r²SCAN+rVV10 predicts that Li2Ba3Cd2S6 (space group R-3m) has a formation energy per atom of -1.66 eV per atom.

r²SCAN+U predicts that Ce2U5O13 (space group P1) has a formation energy per atom of -3.72 eV per atom.

r²SCAN+rVV10 gives Li2SrSnS4 (space group I-42m) a formation energy per atom of -1.44 eV per atom.

r2SCAN meta-GGA predicts that NiZr4S8 (space group P3m1) has a formation energy per atom of -1.64 eV per atom.

r2SCAN meta-GGA gives Lu2BeC2 (space group I4/mmm) a formation energy per atom of -0.46 eV per atom.

r2SCAN meta-GGA predicts that Na(BF4)Ne (space group Pc) has a formation energy per atom of -2.68 eV per atom.

r²SCANh gives Mg2ZnBeSe4 (space group I-4) a formation energy per atom of -1.19 eV per atom.

r²SCAN+U predicts that MoReN2F4 (space group Imm2) has a formation energy per atom of -1.62 eV per atom.

r²SCAN+rVV10 gives TlF-I (space group P4/nmm) a formation energy per atom of -1.87 eV per atom. Experimentally, TlF (Pbcm) has a formation enthalpy of -325 kJ/mol, or -1.68 eV/atom (298 K).

r²SCAN0 predicts that CsBeF3 (space group Cmc21) has a formation energy per atom of -3.46 eV per atom.

r²SCAN+rVV10 gives AuCl (space group Ibam) a formation energy per atom of -0.28 eV per atom. In experiments on AuCl (I41/amd), the formation enthalpy is -35.2 kJ/mol (298 K).

DFT (PBEsol) predicts that Co3SbN (space group Fd-3m) has a formation energy per atom of -0.18 eV per atom.

r2SCAN meta-GGA gives Zr2Ge2N5 (space group P-3m1) a formation energy per atom of -0.89 eV per atom.

r²SCAN+rVV10 predicts that Cr3PtN (space group P-4m2) has a formation energy per atom of -0.53 eV per atom.

r2SCAN meta-GGA predicts that CsPd3Tl2Pb3 (space group P3m1) has a formation energy per atom of -0.24 eV per atom.

r²SCAN+rVV10 gives CsAuClF2 (space group C2/m) a formation energy per atom of -1.72 eV per atom.

r2SCAN meta-GGA gives O3-Na3Ni2SbO6 a formation energy per atom of -1.65 eV per atom.

r2SCAN meta-GGA predicts that LaCrS3 (space group Pnma) has a formation energy per atom of -1.80 eV per atom.

r2SCAN meta-GGA gives Ta5B6 (space group Cmmm) a formation energy per atom of -0.85 eV per atom.

DFT (PBE) predicts that CsTlSnTe3 (space group Cmcm) has a formation energy per atom of -0.46 eV per atom.

r²SCAN+rVV10 gives RbSnICl2 (space group Pnma) a formation energy per atom of -1.43 eV per atom.

r2SCAN meta-GGA gives PrMn2As3O12 (space group P3) a formation energy per atom of -1.92 eV per atom.

r²SCAN+rVV10 gives NaO2 (space group Pnnm) a formation energy per atom of -0.90 eV per atom. As measured, NaO2 (Fm-3m) has a formation enthalpy of -260.2 kJ/mol (298 K).

r²SCAN+U gives CoAlVO5 (space group C2/c) a formation energy per atom of -2.39 eV per atom.